{"compound": "Fm-3m BaO(100) on Fd-3m Ge(100)", "method": "r²SCAN+rVV10", "shortest distance across [Å]": 1.98, "interface dipole [eV]": -3.67}
{"compound": "MgSSe (Se content 62.5%)/MgS0.3125Se0.4375Te0.25 interface, (110) orientation, at the in-plane lattice constant of InP", "method": "HSE06 + spin-orbit coupling", "electron barrier from the first layer into the second [eV]": 0.097, "hole barrier from the first layer into the second [eV]": -0.801, "calculated first layer's gap [eV]": 3.640, "calculated second layer's gap [eV]": 2.936}